| crystal | system | theory | remark | switching barrier [meV per formula unit] |
|---|---|---|---|---|
| Ca-doped polar orthorhombic Hf0.25Zr0.75O2 (Pca2₁) with Ca on 6.25% of cation sites and charge-compensating vacancies on 3.12% of O sites | zero stress, one Zr23Hf7Ca2O62 SQS supercell, best unconstrained minimum-energy path found for switching 32 f.u. | r2SCAN | not checked against measurements | 31.6 |